First-principles data

With LAK on r²SCAN geometries, we obtain for an In atom (bonded to 5 O; 3.89 Å from the defect) at an O vacancy (charge 0; the missing O was bonded to 1 In and 2 Ga; nearest metals Ga at 1.7 Å, Ga at 2.0 Å, In at 2.4 Å, In at 2.9 Å and Ga at 3.7 Å) in amorphous In-Ga-O with In:Ga = 2:1 (remark: such values missed their lab check, which had only other elements; a learned potential made the glass; it may ionize in a larger cell) a ¹¹⁵In quadrupolar coupling constant C_Q of 176 MHz.

With LAK on r²SCAN geometries, we obtain for an In atom (bonded to 6 O at 2.06 to 2.29 Å) in amorphous In-Ga oxide (In:Ga = 1:1) (defect-free, quenched sample 7) (remark: such values missed their lab check, which had only other elements; a learned potential made the glass) a ¹¹⁵In quadrupolar coupling constant C_Q of 72 MHz.

Calculations on an In atom (bonded to 6 O; 2.71 Å from the defect) at interstitial H (charge +1; as a hydroxyl; nearest metals Zn at 2.4 Å, In at 2.6 Å, In at 2.7 Å, In at 3.0 Å and In at 3.1 Å) in amorphous In-Zn-O with In:Zn = 5:1 with LAK on r²SCAN geometries (remark: such values missed their lab check, which had only other elements; a learned potential made the glass) yield a ¹¹⁵In quadrupolar coupling constant C_Q of 189 MHz.

Calculations on an In atom (bonded to 4 O and 1 H; to 5 O without the defect; 2.00 Å from the defect) at an O vacancy holding one H (charge -1; as H on metal; the missing O was bonded to 1 In, 1 Ga and 1 Zn; nearest metals Ga at 1.6 Å, Zn at 1.7 Å, In at 2.5 Å, Zn at 3.2 Å and Ga at 3.2 Å) in amorphous In-Ga-Zn oxide (In:Ga:Zn = 1:2:1) with r²SCAN (remark: such values missed their lab check, which had only other elements; a learned potential made the glass; metals trap two of the electrons, and in HSE06 such forms are almost never as stable as charge +1; the sign means little, as η is near 1) yield a ¹¹⁵In quadrupolar coupling constant C_Q of -189 MHz and an asymmetry parameter of the nuclear quadrupole interaction of 0.90.